DFT results

At the ωB97M-V/SMD//B3LYP-D4 level, the aqueous cleavage of the Ge-Ge bond of Ge(OGeH3)(GeH3)2-GeH3 (a cluster model of germanium under its native oxide) by water (+3 explicit H2O, pure H2O, associative) (remark: this method missed its lab check) shows a ΔE_elec of the product complex vs. separated reactants of -25.9 kJ mol⁻¹. At the ωB97M-V/SMD//B3LYP-D4 level, the splitting of the silicon model compound Si(SiH3)(OH)2-SiH3 at the Si-Si bond by the OH⁻ anion in water (associative pathway, 6 additional explicit waters, etchant concentration 1 mol/L) (remark: this method missed its lab check) shows a ΔE_elec of the product complex vs. separated reactants of -192.1 kJ mol⁻¹.